DFT results

crystal; system; theory; remark; result
near-interface oxygen vacancy in a-SiO2/a-InGaZnO4; z = 0.7 Å into amorphous InGaZnO4, with z = 0 at interface 2; TASK; "one site in one model; one charge is only metastable; the glass itself may hold the carrier; the same calculation in HSE06 missed its lab check"; thermodynamic charge-state transition energy (0/-1) measured from the valence band top of amorphous InGaZnO4 3.19 eV
Ni at one Ti site 0.2 Å deep in the TiN(100) slab; -; RPBE on rescaled rev-vdW-DF2 geometries; "the same calculation in rev-vdW-DF2 missed its lab check on pure metals; run without spin, though it may be magnetic"; "substitution energy E_sub (Ni from FM bulk Ni, Ti to bulk Ti) 3.87 eV; solute segregation energy (zero at the corresponding site 4.2 Å deep, negative where this site is more stable) -0.30 eV"
the reaction SiI3N(CH3)2* → SiI2N(CH3)2* + I* on Mo/Si-terminated tetragonal MoSi2(110); -; harmonic transition-state theory on optB88-vdW//rev-vdW-DF2; "the same calculation in rev-vdW-DF2 missed its lab check on barriers; an adsorbate has partly split; only an estimate, as no saddle converged; further bonds break past the saddle"; log10 of the reverse rate constant in s⁻¹ at 300 °C, per site at unit coverages 1.5
the reaction Si3H8* → SiH3SiHSiH3* + H* on Ni/Si-terminated NiSi(111) precovered with 1.9 dmap per nm²; 1.54 nm² cell, dmap: 1-dimethylamino-2-propoxide; rev-vdW-DF2; the layer has a lower arrangement that the search missed; "TS Si···H distance (bond cleavage) 1.63 Å; rigid-slab imaginary frequency at the first-order saddle point, given as a positive number 55 1/cm; transition-state net Bader charge of the adsorbate -0.27 e; E_ZPE(TS) − E_ZPE(IS) -0.08 eV"